rev-vdW-DF2 predicts that CH3CH2OH adsorbed on Rh(111) precovered with 1.9 (Cp) per nm² (1.57 nm² cell) (remark: this method missed its lab check on clean surfaces; the clean surface's cell may differ in width; it binds differently on the clean surface) has an E_ads − E_ads(clean surface), positive if weaker of 0.13 eV.

RPBE//rev-vdW-DF2 predicts that HCO adsorbed on Ru(0001) precovered with 9.8 O per nm² (1.02 nm² cell) (remark: the same calculation in rev-vdW-DF2 missed its lab check on clean surfaces; an adsorbed state may be short-lived) has an E_ads − E_ads(clean surface), positive if weaker of 0.68 eV.

optB88-vdW//rev-vdW-DF2 predicts that H2 adsorbed on Ir(111) precovered with 2.5 Me-amd per nm² (1.61 nm² cell, Me-amd: N,N'-dimethylacetamidinate) (remark: the same calculation in rev-vdW-DF2 missed its lab check on clean surfaces; the clean surface's cell may differ in width) has an E_ads − E_ads(clean surface), positive if weaker of -0.07 eV.

optB88-vdW//rev-vdW-DF2 gives MoO2F2 adsorbed on Mo(110) precovered with 10.7 O per nm² (1.12 nm² cell) (remark: the same calculation in rev-vdW-DF2 missed its lab check on clean surfaces; the layer rearranges into a higher form than its reference, and a lower one may exist; it may split as it lands; the layer has a lower arrangement that the search missed) an E_ads − E_ads(clean surface), positive if weaker of 1.59 eV.